Formula	Symmetry	Case	Method	Remark	CBM depth below vacuum [eV]	measured
WMoS4	-	vanadium atom occupying a tungsten lattice site in a sheet, 1 in 6	HSE06	doubtful	5.80	-
InGaSeTe	R3m	two-dimensional crystal, 3 layers	PBE+D3(BJ)	doubtful	4.60	-
Ge2Si3	C2/m	(001) slab, 16.0 Å film, hydrogen-capped	PBEsol	-	3.83	-
Ta2O5	Pmmn	(010) surface, 6.5 Å film	PBEsol	-	3.72	Ta2O5 (phase not stated): electron affinity = 3.3 eV